First-principles data

Calculations on TiTaC<sub>2</sub> (space group #160) with SevenNet-0 (machine-learned potential) yield a lowest zone-centre optic mode frequency (negative when imaginary) of 146.8 cm^-1.

With MACE-MPA-0 (machine-learned potential), we obtain for In<sub>5</sub>N<sub>2</sub>PAs<sub>2</sub> (space group #44) a formation energy per atom of -0.01 eV/atom.

Calculations on CsRb<sub>3</sub>AuICl<sub>2</sub> (space group #6) with vdW-DF-cx yield a mean atomic volume of 41.8 Å³ per atom.

With HSE, we obtain for Lu<sub>6</sub>TeO<sub>12</sub> (space group #148) a lowest zone-centre optic mode frequency (negative when imaginary) of 85.54 cm^-1.

Calculations on Ga<sub>2</sub>Al<sub>2</sub>PN<sub>3</sub> (space group #156) with GGA-PBEsol (remark: without LO-TO splitting) yield an ω<sub>max</sub>(Γ) of 697 cm^-1.

With mTASK, we obtain for barium tritelluride (space group #63) a hole eff. mass (directional harmonic avg.) of 0.532 m_0.

With LDA, we obtain for SrAg<sub>2</sub>Se<sub>2</sub> (space group #139) a strong optical absorption onset E<sub>onset</sub> at 10 μm⁻¹ of 1.558 eV, an optical reflectance for 589 nm light of 36.02 %, a n(589 nm) of 3.358, an optical constant k at λ = 589 nm of 1.414, a n(193 nm) of 1.783 and an optical constant k at λ = 193 nm of 2.046.

Calculations on AgSn2 (space group Fm-3m) with vdW-DF (remark: without LO-TO splitting) yield an ω<sub>max</sub>(Γ) of 108 cm^-1.

With LAK, we obtain for B27 titanium monosilicide (+1% biaxial strain in the (001) plane, other dimensions held) a DOS near E<sub>F</sub> (about ±0.2 eV) of 0.274 states/eV per atom.

Calculations on YSc2C2 (space group P-3m1) with LDA yield a mean atomic volume of 17.1 Å³ per atom.

Calculations on zinc(II) oxide (space group #87) with HSE yield a computed minimum direct energy gap of 2.781 eV. When ZnO (wurtzite, P63mc) is measured, the band gap is 3.2 eV.

Calculations on Ni<sub>6</sub>SbAs (space group #65) with GGA-PBEsol yield a bulk modulus B of 198 GPa.

With MACE-MPA-0 (machine-learned potential), we obtain for PtNi<sub>2</sub>Si<sub>4</sub> (space group #166) (at 9 GPa) a mean atomic volume of 13.3 Å³ per atom.

With GGA-PBEsol, we obtain for CsKCaH<sub>4</sub> (space group #107) a computed E<sub>gap</sub> of 2.92 eV.

With LDA, we obtain for Ca<sub>3</sub>Ag<sub>2</sub>Ga (space group #123) a lowest zone-centre optic mode frequency (negative when imaginary) of 68.70 cm^-1.

Calculations on Zn<sub>2</sub>GeSiSb<sub>2</sub>As<sub>2</sub> (space group #5) with LDA yield a largest normal-mode wavenumber at the simulation cell's Brillouin-zone center of 359.2 cm^-1 and an enthalpy of mixing ΔH<sub>mix</sub> from the I-4 end members Zn<sub>2</sub>GeSiAs<sub>4</sub> and Zn<sub>2</sub>GeSiSb<sub>4</sub> of 30.98 meV per atom.